Simulation summary

r2SCAN gives an orthorhombic ordered In0.2Ga0.8P0.2As0.8(010) slab (space group #44) (6.0 Å thick) an ionization potential of 5.14 eV.

HSE06 predicts that the (110) face of cubic radium thallium tantalum oxide (Ra2TlTaO6) (space group #225) (12.0 Å thick) has an ionization potential of 6.40 eV.

LDA gives a sheet of 4H-PbI2 (space group P63mc) (2 layers) an ionization potential of 6.53 eV.

mBEEF gives a monoclinic ordered Ge0.75Si0.25C(010) slab (space group #8) (13.0 Å thick) an ionization potential of 5.14 eV.

LDA predicts that a two-dimensional structure of rhombohedral copper tin chloride (Cu2SnCl6) (space group #148) (layer count 1) has an ionization potential of 6.23 eV.

vdW-DF3-opt2 predicts that the (110) face of cubic sodium thallium aluminum fluoride (NaTl2AlF6) (space group #225) (5.9 Å thick) has an ionization potential of 7.11 eV.

EV93 gives the (101) surface of Ba3Lu2O6 (space group I4/mmm) (4.2 Å film) an ionization potential of 3.56 eV.

r2SCAN+D3(BJ) predicts that a two-dimensional structure of kermesite (OS2Sb2) (layer count 1) has an ionization potential of 5.53 eV.

r2SCAN gives a β-Po(10-10) slab (5.5 Å thick) an ionization potential of 4.09 eV.

PBEsol predicts that an orthorhombic ordered Cd0.8Zn0.2S0.8Se0.2(100) slab (space group #44) (8.1 Å thick) has an ionization potential of 5.79 eV.

r2SCAN+rVV10 predicts that a beta-AgGaO2(100) slab (13.6 Å thick) has an ionization potential of 5.69 eV.

LDA gives a two-dimensional structure of monoclinic Ga3SSeTe (space group #8) (layer count 1) (remark: doubtful) an ionization potential of 5.26 eV.